Compound	Symmetry	Case	Functional	Result
Mg2InSbN4	Pmn2_1	substitutional As on the Sb site, 1 out of 4	PBEsol	substitution energy -0.57 eV
Hf2Sn2PtSe10	Cm	sheet, 2 layers	HSE06	theoretical smallest direct gap 1.700 eV
Ge9Si5	Cm	P substituting for Ge (site 2 of 9), 1 in 27	r²SCAN	substitution energy 0.69 eV
Ba4SbBr5	C2/m	(110) surface, 9.5 Å film	PBEsol	electron affinity 2.47 eV
Ir2PdGa3	P4/mmm	-	PET-OMat-S (machine-learned potential)	volume 14.6 Å³/atom
BaCo2F6	P-31m	(11-20)-oriented surface, 8.0 Å thin film	r²SCAN	net magnetic moment 0.67 μB/atom
CaV3O8	C2/m	(110)-oriented surface, 4.7 Å thin film	PET-OMat-S (machine-learned potential)	surface energy 0.38 J/m2
IrCo2Ga	F-43m	(110) surface, 4.1 Å film	HSE12s	net magnetic moment 1.18 μB/atom